formula & symmetry & functional & result \\
\hline
C₁₅H₁₁ClN₄ & P-1 & r2SCAN + SOC & valence-band spin-splitting energy 0.00 meV; coefficient α of the SOC-induced valence-band spin splitting 0.00 eV Å; conduction band spin-splitting energy 0.00 meV; spin-splitting strength α in the conduction band 0.00 eV Å \\
PbCdF₆ & P-31c & r2SCAN + SOC & valence-band spin-splitting energy 0.00 meV; coefficient α of the SOC-induced valence-band spin splitting 0.00 eV Å; conduction band spin-splitting energy 0.00 meV; spin-splitting strength α in the conduction band 0.00 eV Å \\
Pb₂UTeO₈ & P2₁/c & r2SCAN + SOC & valence-band spin-splitting energy 0.00 meV; coefficient α of the SOC-induced valence-band spin splitting 0.00 eV Å; conduction band spin-splitting energy 0.00 meV; spin-splitting strength α in the conduction band 0.00 eV Å \\
HgSnSe & R3m & r2SCAN + SOC & valence-band spin-splitting energy 36 meV; conduction band spin-splitting energy 8 meV; spin-splitting strength α in the conduction band 0.28 eV Å \\